AlMo3 [Pm-3n], vacancy-mediated migration of germanium, starting from Ge_Mo + V_Mo, lowest-energy pair with Ge moved to the Al site by PBEsol on r2SCAN geometries (remark: not checked against measurements; an upper bound; activation energies built on it missed their lab check) → migration barrier (in all three dimensions) 3.22 eV, top of the highest hop in which the guest moves (above the lowest guest-vacancy pair) 2.01 eV